r2SCAN+U run on Ba2NiPtO6 [Fm-3m] finished: bare plasma frequency ω_pl = 1.40 eV, RMS Fermi velocity = 1.58 ×10⁵ m/s, product of resistivity and mean free path = 43.4 ×10⁻¹⁶ Ω m², current spin polarization = -100 %
r2SCAN meta-GGA run on CaMg9Rh2 [I4_1/amd] finished: bare plasma frequency ω_pl = 3.38 eV, RMS Fermi velocity = 4.85 ×10⁵ m/s, product of resistivity and mean free path = 22.3 ×10⁻¹⁶ Ω m², minimum plasma frequency = 3.19 eV, maximum Drude plasma frequency = 3.72 eV, resistivity–mean free path product along the best axis = 18.7 ×10⁻¹⁶ Ω m²